Computed values

At the Stillinger-Weber (force field) level, the (11-20) surface of Cd3STe2 in P3m1 (11.1 Å film) shows a surface energy σ of 0.61 J m-2.
According to DFT (r2SCAN), the (010) surface of orthorhombic Ga₂Ba₃Ge₂ in Immm, no. 71 (10.0 Å slab) has a surface energy σ of 0.81 J m-2.
At the DFT-LDA level, the (100) surface of orthorhombic Rh₅Nb in Cmmm, no. 65 (3.8 Å slab) (remark: doubtful: it includes the strain energy of another functional's geometry) shows a surface energy σ of 3.19 J m-2.
At the hybrid DFT (HSE06) level, the (100) surface of FeGe2 in I4/mcm (8.7 Å film) (remark: doubtful: it includes the strain energy of another functional's geometry) shows a surface energy σ of 1.32 J m-2.